DFT results

Calculations on gaseous PtF(acac)⁻ (doublet, anion of: (acetylacetonato)fluoroplatinum) with ωB97X-D3(BJ) yield a r(Pt-F) of 1.994 Å, a shortest centre–ligand Pt–O bond distance of 2.044 Å, a longest center-to-ligand Pt–O distance of 2.249 Å, a narrowest F–Pt–O angle of 98 deg, a maximum F–Pt–O valence angle of 173 deg and an angle between two Pt–O bonds of 89 deg.